Calculated properties

cleavage of the Si-C bond in SiF3-CH2OH by aqueous OH⁻, a cluster model for as-deposited and plasma-treated low-k dielectrics (3 additional explicit water molecules, 1 M etchant, associative mechanism) was studied in r²SCAN-D4/SMD//B3LYP-D4 (remark: this method missed its lab check), where its Gibbs free energy of the reactant complex relative to the separated reactants at 25 °C equals 0.0 kJ/mol, its G(TS1) − G(separated reactants) for Si–O bond formation with H transfer at 25 °C equals 10.5 kJ/mol, its Gibbs energy of the addition intermediate at 25 °C measured from the isolated reactants equals -72.8 kJ/mol, its G(TS2) − G(separated reactants), Si–O forming, Si–C breaking, H transfer, 25 °C equals 52.2 kJ/mol and its product-complex free energy at 25 °C, referenced to the free reactants equals -182.0 kJ/mol.
Within RPBE//r²SCAN+rVV10, the etch step (*Si)2SiF2 + Cl2(g) → (*Si)SiClF2 + *SiCl (Cl2 breaking the Si-Si back bond; once the site has reacted with 1 F2) on Si(100)-(2×1), with one F on each dimer atom (1.18 nm² cell) (remark: not checked against measurements; the molecule's second half may instead land elsewhere or escape) is found to have a ΔE (separated reactants → product) of -1.25 eV.
A Zn atom (bonded to 5 O; 3.82 Å from the defect) at interstitial H (charge -1; as H on metal; nearest metals Zn at 1.6 Å, Zn at 1.9 Å, In at 2.2 Å, Zn at 3.0 Å and Zn at 3.1 Å) in amorphous In-Zn oxide (In:Zn = 1:3) was studied in HSE06 on r²SCAN geometries (remark: such values missed their lab check; a learned potential made the glass; usually not the lowest form at this charge), where its ⁶⁷Zn NQCC (C_Q) equals 17.5 MHz.
Within HSE06, the N_O–Hf_Ge complex in alpha-quartz germanium oxide (charge +1, spin 1, about C1 symmetry, nucleus: O with 2 Ge at 1.73 to 1.74 Å, 2.7 Å from the atom with the most spin) is found to have a ¹⁷O hyperfine coupling (Axx + Ayy + Azz)/3 of -9.01 MHz, a ¹⁷O anisotropic hfi parameter (A∥ − a)/2 of -1.99 MHz, an e²qQ/h for ¹⁷O of -7.59 MHz, an asymmetry parameter of the electric-field-gradient (EFG) tensor of 0.53, a net unpaired spin inside the atomic Voronoi polyhedron of 0.025 electrons and a Ns↑ − Ns↓ in the atom's PAW sphere of 0.002 electrons.